Calculated properties

| Crystal | System | Theory | Remark | Size of the quadrupole coupling C_Q of ²H (mean over the 4 sites where it's bonded to 2 In) [MHz] | Size of the quadrupole coupling C_Q of ²H (mean over the 4 sites where it's bonded to 1 In and 1 Zn) [MHz] | Size of the quadrupole coupling C_Q of ²H (mean over the 8 sites where it's bonded to 2 Zn) [MHz] |
|---|---|---|---|---|---|---|
| low-density non-crystalline InGaZnO4 (mass density 5.24 g/cm³) | H on metal at interstitial H (charge -1) | r2SCAN | such values missed their lab check, which had only other elements; a learned potential made the glass; some sites aren't minima in HSE06; some sites include a lasting rearrangement of the glass; most sites probably have a lower form | 0.051 | 0.045 | 0.064 |